Simulation summary

transition-state theory on rev-vdW-DF2//r2SCAN+rVV10 run on methylated amorphous SiO2 as a model for SiOCH, with 2.8 Si–CH3 nm⁻² and 1.4 OH nm⁻², butyl(dimethylamino)dimethylsilane adsorbed, 1.45 nm² supercell, gas pressure 10 Pa (remark: not checked against measurements; one patch of a glass that a learned potential made; the slab may have a lower form) finished: log10 of the equilibrium fractional coverage by the intact molecule, ignoring reactions (250 °C) = -6.0
transition-state theory on ωB97M-V//r2SCAN+rVV10 run on β-Si3N4(0001) with 6.0 OH/nm² and 6.0 NH/nm², (ethylcyclopentadienyl)(pyrrolyl)ruthenium adsorbed, 1.50 nm² supercell, gas pressure 10 Pa (remark: not checked against measurements; the slab has a lower form) finished: log10 of the equilibrium fractional coverage by the intact molecule, ignoring reactions (250 °C) = -4.7
transition-state theory on rev-vdW-DF2//r2SCAN+rVV10 run on clean (110) facet of W, tetrakis(ethylmethylamido)hafnium adsorbed on a full inhibitor layer of trimethoxy(propyl)silane (bound by Si(nPr)(OMe)3 → SiC5H13O2* + CH2O* + ½ H2; 2.0 per nm²), less one molecule per cell,, 1.48 nm² supercell, gas pressure 10 Pa (remark: not checked against measurements; the reference layer relaxed to a lower form; with estimated vibrations) finished: log10 of the equilibrium fractional coverage by the intact molecule, ignoring reactions (250 °C) = -6.2